First-principles data

Calculations on As4Te3 in R-3m, No. 166 with r²SCAN+rVV10 yield a lateral contraction ratio ν of 0.24.